Computed values

Formula & Symmetry & System & Method & Surface energy per unit area [J/m²] \\
\hline
Zn$_{2}$SSe(11$\bar{2}$0) & R3m & 3.9-Å-thick slab & DFT-PBEsol & 0.36 \\